DFT results

CSi$_5$N$_8$ [F$\bar{4}$3m, No. 216] by PBEsol -> Poisson's ratio ν$_H$ in the Hill approximation 0.217, empirical-model Hv 33.07 GPa, longitudinal wave speed c$_L$ in a polycrystal 12.24 km s⁻¹, polycrystalline shear wave velocity 7.353 km s⁻¹, Debye temperature Θ$_D$ from the average sound velocity 1224 K
indium phosphide (InP) by GW (G0W0@PBE) -> theoretical energy gap 0.94 eV [measured: band gap 1.35 eV (cubic (-43m))]
thorium hafnium oxide (ThHf$_2$O$_6$) [C2/m, No. 12] by rVV10 -> theoretical energy gap 4.90 eV
intermetallic TiTa [Cmmm, No. 65] by r2SCAN (remark: doubtful: it includes the strain energy of another functional's geometry) -> energy relative to the P$\bar{6}$m2 phase -80.92 meV per atom